DFT results

A Ru substitutional on Al in tetragonal ordered AlSb0.5As0.5 (P-4m2, No. 115) (alloy with an ordered atomic arrangement) was studied in hybrid DFT (HSE06), where its maximum stable charge state, q_max equals 1 e and its lowest value of q among the stable charge states equals -1 e.